Simulation summary

Within r²SCAN, monoclinic TiNbN2 [P2/m, No. 10] (+1.6% biaxial strain in the (001) plane) is found to have a computed band gap of 0.0 eV.